DFT results

Task: estimate the RPBE//r²SCAN+rVV10 result for the reaction Al* + 3 F* + 2 CH3CN(g) → Al vacancy + AlF3(CH3CN)2(g) at a top Al atom (originally bonded to 3 O and 3 F) on fluorinated α-Al2O3(0001), with 15.3 F per nm² (1.37 nm² cell) (remark: not checked against measurements).
Answer: net reaction energy per atom removed 1.13 eV

Q: What does ωB97M-V//r²SCAN+rVV10 give for the reaction Zr* + 4 F* + 2 Hhfac(g) → ZrF2(hfac)2(g) + 2 HF(g) at the added Zr atom (originally bonded to 6 F) on β-ZrF4(100) with one added ZrF4 unit (1.54 nm² cell) (remark: r2SCAN+rVV10 missed its lab check on which materials etch)?
A: The net reaction energy per atom removed is 1.53 eV.